With r2SCAN, we obtain for Y2GaCrO6 (yttrium gallium chromium oxide) (P2_1/c) a modulus of rigidity (G) of 98 GPa and an elastic modulus of 254 GPa. With r2SCAN, we obtain for MoNiP (molybdenum nickel phosphide) (P-62m) a modulus of rigidity (G) of 101 GPa and an elastic modulus of 268 GPa. Calculations on LiLa2S3 (lithium lanthanum sulfide) (C2/m) with r2SCAN yield a modulus of rigidity (G) of 29 GPa and an elastic modulus of 74 GPa. With r2SCAN+rVV10, we obtain for OsIn36Te17Se18 (Cm) a modulus of rigidity (G) of 15 GPa and an elastic modulus of 38 GPa. With r2SCAN, we obtain for ScHf2N3 (scandium hafnium nitride) (Immm) a modulus of rigidity (G) of 186 GPa and an elastic modulus of 450 GPa. With r2SCAN, we obtain for MnZn2 (I41/amd) a modulus of rigidity (G) of 50 GPa and an elastic modulus of 127 GPa. With r2SCAN, we obtain for TmTi2Pd9 (P4/mmm) a modulus of rigidity (G) of 85 GPa and an elastic modulus of 220 GPa. Calculations on Cd4Ta2O9 (cadmium tantalum oxide) (P-3c1) with r2SCAN yield a modulus of rigidity (G) of 45 GPa and an elastic modulus of 122 GPa. Calculations on silicon monotelluride (Pnma) with r2SCAN+D4 yield a modulus of rigidity (G) of 13 GPa and an elastic modulus of 32 GPa. When Si (Fd-3m) is measured, the shear modulus is 65.97 GPa (298 K, quasi-isotropic) and the Young's modulus is 169 GPa (along cantilever length). Calculations on Si (Ia-3) with r2SCAN yield a modulus of rigidity (G) of 74 GPa and an elastic modulus of 175 GPa. With r2SCAN, we obtain for Sc3SiN (P4/mbm) a modulus of rigidity (G) of 77 GPa and an elastic modulus of 192 GPa. Calculations on ZnAg2SiTeSe3 (Cm) with r2SCAN+rVV10 yield a modulus of rigidity (G) of 16 GPa and an elastic modulus of 44 GPa. With r2SCAN, we obtain for intermetallic Mn2Pd5In (P4/mmm) a modulus of rigidity (G) of 58 GPa and an elastic modulus of 154 GPa. With r2SCAN, we obtain for Dy2S3 (Pnma) a modulus of rigidity (G) of 42 GPa and an elastic modulus of 108 GPa. Calculations on Ga5Sb3Te3 (Pmm2) with r2SCAN+rVV10 yield a modulus of rigidity (G) of 24 GPa and an elastic modulus of 61 GPa. Calculations on intermetallic Sc5ZrCu4 (P4/mmm) with r2SCAN yield a modulus of rigidity (G) of 44 GPa and an elastic modulus of 112 GPa.